Calculated properties

Within r2SCAN molecular dynamics, the recoil ejection of F from the surface of amorphous HfO2 with 6.7 OH per nm², then modified (added HF: 0.8 per nm²) (kick along the outward normal to the F atom, which has 1 F-Hf bond to the surface and lies 0.48 Å below the highest atom, 1.19 nm² cell at 0 K) (remark: not checked against measurements; the fragment may still share charge with the slab where its flight was stopped; a learned potential made the glass) is found to have an outward kinetic energy of escaped fluorine (estimated, 8.904 eV recoil) of 0.50 eV.